## Y12Zn6Sn (Im-3)
r2SCAN results
electric field gradient V_zz at Y: -4.24 ×10²¹ V/m²
yttrium electric field gradient (EFG) asymmetry parameter: 0.29
electric field gradient V_zz at Zn: -3.86 ×10²¹ V/m²
zinc electric field gradient (EFG) asymmetry parameter: 0.20
magnitude of C_Q(Zn): 11.4 MHz
position of the highest-frequency peak in the zinc NQR spectrum: 3.39 MHz